Calculated properties

TcBr3 (Pmmn, No. 59), V_Br^{0} (site 1 of 4), supercell of 32 atoms by hybrid DFT (HSE06) (remark: doubtful: the run may have ended in a false, metastable or unconverged electronic or spin state) → DOS near EF (about ±0.4 eV) 0.513 states/eV per atom
Li2AlGaSe4 (P-42m, No. 111) by optB88-vdW (remark: doubtful: it includes the strain energy of another functional's geometry) → alloy formation enthalpy from the P-4m2 parent compounds LiGaSe2 and LiAlSe2 0.310 meV per atom
(11-20)-oriented Ta2MoN3 surface (P-6m2, No. 187), slab thickness = 8.7 Å by HISS → DOS near EF (about ±0.2 eV) 0.251 states/eV per atom
LaIr3Ni2 (P6/mmm, No. 191), V_La^{0}, 36 atoms per supercell, pure elements as reference by DFT (r2SCAN) → ΔEf 6.48 eV